Ni₂RhTe₆(112̄0) surface (space group P3̄1m), d_slab = 13.4 Å
functional: optPBE-vdW
electronic density of states near the Fermi level (within about 0.2 eV): 0.553 states/eV per atom

AlRh₂Nb(110) surface (space group P4/mmm), d_slab = 4.1 Å
functional: TM
electronic density of states near the Fermi level (within about 0.2 eV): 0.978 states/eV per atom

CaMgAuAl (space group C2/m), (001) surface, 7.6 Å film
functional: optPBE-vdW
electronic density of states near the Fermi level (within about 0.2 eV): 0.574 states/eV per atom

Zn₃Cu₂Au₄(010) surface (space group C2/m), d_slab = 7.6 Å
functional: r²SCAN+SOC
remark: doubtful
electronic density of states near the Fermi level (within about 0.2 eV): 0.332 states/eV per atom

MoW₂Nb(110) surface (space group Fm3̄m), d_slab = 11.2 Å
functional: r2SCAN
electronic density of states near the Fermi level (within about 0.2 eV): 0.655 states/eV per atom

ScV2 (space group I4/mmm), (110) surface, 9.0 Å film
functional: LDA
electronic density of states near the Fermi level (within about 0.2 eV): 1.351 states/eV per atom

TaSe2 (space group P-6m2), sheet, 1 layer
functional: GAM
electronic density of states near the Fermi level (within about 0.2 eV): 0.797 states/eV per atom

NbHf₄C₂N₃(110) surface (space group I4mm), d_slab = 9.0 Å
functional: r2SCAN
electronic density of states near the Fermi level (within about 0.2 eV): 0.265 states/eV per atom